| Formula | Symmetry | Case | Method | Remark | Result | experiment |
|---|---|---|---|---|---|---|
| wurtzite AlN with Be on 8.33% of the cation sites and Sn on 8.33% of the cation sites | - | stress-free, one quasi-random Al40Be4Sn4N48 cell | r²SCAN | not checked against measurements | a lattice parameter 3.123 Å; c lattice parameter 4.998 Å | - |
| zinc blende Al0.83Sc0.17N with La on 12.5% of the cation sites | - | stress-free, one quasi-random Al34Sc8La6N48 cell | r²SCAN | not checked against measurements | a lattice parameter 4.598 Å | - |
| lanthanum-doped wurtzite Al0.67Sc0.33N (12.5% of cation sites) | - | stress-free, one quasi-random Al26Sc16La6N48 cell | r²SCAN | not checked against measurements | a lattice parameter 3.377 Å; c lattice parameter 5.154 Å | - |
| perovskite-type SrTiO3 in which carbon replaces 1 of the titanium atoms in 4 formula units | - | stress-free, space group P1, pseudocubic axes a ≤ b ≤ c | LDA | not checked against measurements | unit cell parameter a 3.858 Å; cell parameter along the b axis 3.877 Å; unit cell parameter c 3.890 Å; V_cell/Z 58.11 Å³; average inter-octahedral bond angle at the shared anions 159.0 degrees; maximum deviation of the cell angles from 90° 2.1 degrees | - |
| Ruddlesden-Popper Sr2TiO4 with 1 Sn for Ti in 4 formula units | - | stress-free, space group P4/m, the ideal Ruddlesden-Popper cell's axes a ≤ b | r2SCAN+rVV10 | not checked against measurements | unit cell parameter a 3.915 Å; cell parameter along the b axis 3.915 Å; unit cell parameter c 12.582 Å; V_cell/Z 96.42 Å³; average inter-octahedral bond angle at the shared anions 177.5 degrees | - |
| anatase TiO2 with 4 Al for Ti and 2 O vacancies in 12 formula units | - | lowest arrangement found, stress-free, space group C2/c, the ideal anatase cell's axes a ≤ b | r2SCAN+rVV10 | not checked against measurements | unit cell parameter a 3.484 Å; cell parameter along the b axis 3.831 Å; unit cell parameter c 9.928 Å; V_cell/Z 32.88 Å³; maximum deviation of the cell angles from 90° 7.0 degrees | - |
| Gd-doped layered hexagonal GaN (8.33% of cation sites, layers held flat) | - | clamped to the wurtzite phase's (0001) plane at +3% biaxial strain, one quasi-random Ga44Gd4N48 cell | r²SCAN | not checked against measurements | a lattice parameter 3.340 Å; c lattice parameter 4.857 Å | - |
| W-doped polar orthorhombic (Pca2_1) Hf0.5Zr0.5O2 with W on 6.25% of the cation sites and compensating vacancies on 3.12% of the cation sites | - | stress-free, one quasi-random Zr15Hf14W2O64 cell | GGA-PBEsol | not checked against measurements | a lattice parameter 5.245 Å; unit-cell edge b 5.014 Å; c lattice parameter 5.045 Å | - |
| cerium dioxide | Fm-3m, #225 | fluorite-type structure | RPBE | - | unit-cell parameter a 5.509 Å | a = 5.411 Å (cerianite) |
| wurtzite GaN with Sc on 16.7% of the cation sites | - | (0001) film at -2% biaxial strain, one quasi-random Ga40Sc8N48 cell | LDA | not checked against measurements | a lattice parameter 3.144 Å; c lattice parameter 5.234 Å | - |
| anatase-phase TiO2 in which silicon replaces 2 of the titanium atoms in 8 formula units | - | one quasi-random cell, stress-free, space group C2/m, the ideal anatase cell's axes a ≤ b | LDA | not checked against measurements | unit cell parameter a 3.670 Å; cell parameter along the b axis 3.671 Å; unit cell parameter c 9.263 Å; V_cell/Z 31.19 Å³; maximum deviation of the cell angles from 90° 0.1 degrees | - |
| polar orthorhombic (Pca21) HfO2 with Y on 3.12% of the cation sites, Sc on 3.12% of the cation sites and compensating vacancies on 1.56% of the O sites | - | stress-free, one quasi-random Hf30YScO63 cell | LDA | not checked against measurements | a lattice parameter 5.184 Å; unit-cell edge b 4.987 Å; c lattice parameter 5.019 Å | - |